crystal & symmetry & system & theory & remark & result \\
\hline
D019 MoIr3 & - & Sr at the Mo position (Sr_Mo), 1 of 6 replaced & r2SCAN meta-GGA & - & substitutional energy 3.06 eV \\
monoclinic Sb4Te3 & C2/m & I at the Te position (I_Te) (site 2 of 3), 1 of 18 replaced & rVV10 & - & substitutional energy -0.28 eV \\
monoclinic Na2PuCl6 & C2/m & - & DFT (PBEsol) & doubtful & CBM effective mass 6.45 m0 \\
trigonal Ta3MoC2 & P3m1 & - & v2-sregTM & - & DOS within ~0.4 eV of E_F 0.334 states/eV per atom \\